{"compound": "GaB2 (gallium boride)", "space_group": "#191", "method": "DFT (LDA)", "density of states within about 0.2 eV of the Fermi level [states/eV per atom]": 0.152, "mean Fermi velocity [10⁵ m/s]": 16.00}
{"compound": "SeSiV", "space_group": "#129", "system": "using the NbSiSe cell parameters", "method": "LDA (VWN)", "density of states within about 0.2 eV of the Fermi level [states/eV per atom]": 0.579}
{"compound": "CuSbTe2", "space_group": "#65", "method": "DFT-HSE06", "density of states within about 0.2 eV of the Fermi level [states/eV per atom]": 0.268}
{"compound": "intermetallic ZrAu3", "space_group": "#59", "method": "DFT-PBEsol", "density of states within about 0.2 eV of the Fermi level [states/eV per atom]": 0.491, "shear modulus (Hill average) [GPa]": 55.16, "Young's modulus (Hill average) [GPa]": 149.4, "Poisson's ratio (Hill average)": 0.354, "longitudinal speed of sound in a polycrystal [km/s]": 3.917, "transverse speed of sound in a polycrystal [km/s]": 1.861}
{"compound": "Br4Cl2Cs2Ir", "space_group": "#139", "method": "MS-PBEl", "density of states within about 0.2 eV of the Fermi level [states/eV per atom]": 0.772, "spin polarisation near the Fermi level [%]": -88.15, "largest spin moment on one atom [μB]": 0.619}
{"compound": "RuCoAl", "space_group": "Cmcm", "method": "WC", "density of states within about 0.2 eV of the Fermi level [states/eV per atom]": 0.932, "spin polarisation near the Fermi level [%]": -14.09, "largest spin moment on one atom [μB]": 1.509}
{"compound": "intermetallic CoZn", "space_group": "#59", "method": "WC", "density of states within about 0.2 eV of the Fermi level [states/eV per atom]": 0.659, "mean Fermi velocity [10⁵ m/s]": 3.304, "spin polarisation near the Fermi level [%]": -34.67, "largest spin moment on one atom [μB]": 1.296}
{"compound": "intermetallic RuCo4NiGa2", "space_group": "#166", "method": "DFT-PBEsol", "density of states within about 0.2 eV of the Fermi level [states/eV per atom]": 0.833, "spin polarisation near the Fermi level [%]": -44.07, "largest spin moment on one atom [μB]": 1.309}
{"compound": "RbNaAuBr4 (rubidium sodium gold bromide)", "space_group": "#47", "method": "MS-PBEl", "density of states within about 0.2 eV of the Fermi level [states/eV per atom]": 0.307}
{"compound": "Ir2Mg2TiZn2Zr", "space_group": "#115", "method": "DFT-r2SCAN", "density of states within about 0.2 eV of the Fermi level [states/eV per atom]": 0.655, "shear modulus (Hill average) [GPa]": 52.11, "Young's modulus (Hill average) [GPa]": 139.3, "elastic constant C11 [GPa]": 228.0, "elastic constant C12 [GPa]": 71.47, "elastic constant C13 [GPa]": 123.7}
{"compound": "CoIrGe2", "space_group": "P21", "system": "-0.8% uniaxial strain along [001]", "method": "DFT-PBEsol", "density of states within about 0.2 eV of the Fermi level [states/eV per atom]": 0.376}
{"compound": "intermetallic Rh3IrAl4", "space_group": "#123", "system": "under biaxial strain of +1% in the (110) plane", "method": "DFT-r2SCAN", "density of states within about 0.2 eV of the Fermi level [states/eV per atom]": 0.279, "energy relative to the unstrained cell [meV/atom]": 3.314, "mean in-plane stress, positive in tension [GPa]": 3.978}
{"compound": "TaPt3", "space_group": "Fm-3m", "method": "MS-PBEl", "density of states within about 0.2 eV of the Fermi level [states/eV per atom]": 0.754, "mean Fermi velocity [10⁵ m/s]": 4.617}
{"compound": "RhPtNiGa", "space_group": "F-43m", "system": "+0.75% biaxial strain in the (110) plane", "method": "DFT (LDA)", "density of states within about 0.2 eV of the Fermi level [states/eV per atom]": 1.212, "mean Fermi velocity [10⁵ m/s]": 1.889, "spin polarisation near the Fermi level [%]": -48.86, "largest spin moment on one atom [μB]": 0.482, "magnetocrystalline anisotropy (positive for an easy axis) [meV/atom]": 0.007, "magnetocrystalline anisotropy per volume (positive for an easy axis) [MJ/m³]": 0.091}
{"compound": "Ni2Ge (nickel germanide)", "space_group": "#194", "system": "+1.6% uniaxial deformation along [11-20], cell otherwise fixed", "method": "DFT-r2SCAN", "density of states within about 0.2 eV of the Fermi level [states/eV per atom]": 0.593, "energy relative to the unstrained cell [meV/atom]": 2.555, "uniaxial stress, positive in tension [GPa]": 4.512}
{"compound": "Cd3Mg2Se3Te2", "space_group": "#160", "system": "P = 4 GPa", "method": "DFT-r2SCAN", "density of states within about 0.2 eV of the Fermi level [states/eV per atom]": 0.111}
{"compound": "Co2Al3", "space_group": "P-3m1", "system": "on the lattice of Co2Ga3", "method": "DFT-r2SCAN", "density of states within about 0.2 eV of the Fermi level [states/eV per atom]": 0.761}
{"compound": "MoReSe4 (molybdenum rhenium selenide)", "space_group": "#187", "method": "mBEEF", "density of states within about 0.2 eV of the Fermi level [states/eV per atom]": 0.530, "spin polarisation near the Fermi level [%]": 28.30, "largest spin moment on one atom [μB]": 0.544}
{"compound": "VSe (vanadium selenide)", "space_group": "#194", "system": "under biaxial strain of -2% in the (0001) plane", "method": "DFT-r2SCAN", "remark": "not the ground state; doubtful: the average over energy may be far from the value at the Fermi level itself, and can even change the other way", "density of states within about 0.2 eV of the Fermi level [states/eV per atom]": 0.079}
{"compound": "intermetallic CoPd3", "space_group": "#166", "expt.": "CoPd3 (phase not stated): ordered moment 2 μB (for Co, neutron diffraction)", "method": "DFT (LDA)", "density of states within about 0.2 eV of the Fermi level [states/eV per atom]": 1.103, "mean Fermi velocity [10⁵ m/s]": 3.515, "spin polarisation near the Fermi level [%]": -43.11, "largest spin moment on one atom [μB]": 1.984, "orbital moment of the most magnetic element [μB]": 0.119}
{"compound": "hcp Ru", "method": "HSEsol", "density of states within about 0.2 eV of the Fermi level [states/eV per atom]": 0.600, "mean Fermi velocity [10⁵ m/s]": 9.035}
{"compound": "CoSn", "space_group": "C2/m", "method": "DFT-r2SCAN", "density of states within about 0.2 eV of the Fermi level [states/eV per atom]": 0.693, "shear modulus (Hill average) [GPa]": 71.54, "Young's modulus (Hill average) [GPa]": 181.7, "Poisson's ratio (Hill average)": 0.270, "longitudinal speed of sound in a polycrystal [km/s]": 4.977, "transverse speed of sound in a polycrystal [km/s]": 2.794}
{"compound": "Se2SnTe2Zr", "space_group": "#10", "method": "LAK", "density of states within about 0.2 eV of the Fermi level [states/eV per atom]": 0.255}
{"compound": "ReCl6 (rhenium chloride)", "space_group": "#162", "system": "+2% (0001) biaxial strain, out-of-plane dimension fixed", "method": "PBEsol+SOC", "density of states within about 0.2 eV of the Fermi level [states/eV per atom]": 0.689, "largest spin moment on one atom [μB]": 0.587, "largest orbital moment on one atom, in size [μB]": 0.188}